## ThNi2P2 (P4/nmm)
MACE-MPA-0 (machine-learned potential) results
formation energy per atom: -1.03 eV per atom

## AlGa2As2Sb (Imm2, No. 44)
r²SCAN results
length of lattice vector a: 4.128 Å
unit-cell parameter b: 4.132 Å
unit-cell edge length c: 17.48 Å

## ordered Sn0.75Si0.25S2 (C2/m, No. 12)
PBE+D3(BJ) results
average spacing between neighboring layers: 5.786 Å

## Bi2Sb4Te9 (P1, No. 1), phosphorus-for-tellurium substitution (P_Te) (site 3 of 9), sublattice concentration 1/18
r²SCAN+D3(BJ) results
length of lattice vector a: 4.284 Å
unit-cell parameter b: 10.63 Å
unit-cell edge length c: 11.34 Å
average distance from the dopant site to its 6 nearest neighbors: 2.985 Å
ΔV/V (per-atom volumes): -2.230 %

## (001)-oriented ThGeO4 surface (I4_1/a, No. 88), d_slab = 14.3 Å
r²SCAN results
nearest-neighbor distance averaged over all atoms: 1.865 Å
film thickness measured between the outermost atomic centers: 13.24 Å
minimum distance between any two atoms: 1.752 Å

## (001)-oriented NiSi surface (Pmmn, No. 59), d_slab = 18.7 Å
PBEsol results
nearest-neighbor distance averaged over all atoms: 2.331 Å
film thickness measured between the outermost atomic centers: 17.22 Å
minimum distance between any two atoms: 2.325 Å

## (100)-oriented IrLaGe3 surface (I4mm, No. 107), d_slab = 4.5 Å
PET-OMat-S (machine-learned potential) results
surface formation energy: 0.93 J m⁻²

## CoNiGeSi (P21)
MACE-MPA-0 (machine-learned potential) results
volume per atom: 11.7 Å³ per atom

## CdSnTe2 (R-3m, No. 166), neutral interstitial tin (Sn_i), 28 atoms per supercell, pure elements as reference
PET-OMAD-S (machine-learned potential) results
formation energy E_f: 1.45 eV

## (001)-oriented rutile GeO2 surface, d_slab = 5.8 Å
PBEsol results
nearest-neighbor distance averaged over all atoms: 1.811 Å
film thickness measured between the outermost atomic centers: 5.817 Å
minimum distance between any two atoms: 1.811 Å

## Ga4In2As5Sb (Cm, No. 8)
MACE-MPA-0 (machine-learned potential) results
formation energy per atom: -0.26 eV per atom

## ordered Mg0.5Zn0.5, thin film exposing the (100) face, ~8 Å thick ({11-20} of the parent hexagonal lattice), outermost Mg replaced by In
WC results
DOS within ~0.2 eV of E_F: 0.342 states/eV per atom

## Si3C (R3m)
MACE-MPA-0 (machine-learned potential) results
volume per atom: 14.7 Å³ per atom

## ordered Mg0.5Zn0.5Cl2, copper-for-zinc substitution (Cu_Zn) in a sheet, with 25% copper
AM05 results
ionisation energy: 7.19 eV

## VNbSnS6 (Cm, No. 8)
PBE+D3(BJ) results
magnetic moment: 0.11 μB per atom

## β-InSe (P6_3/mmc, No. 194), two-dimensional structure, 2L
LDA results
ionisation energy: 5.81 eV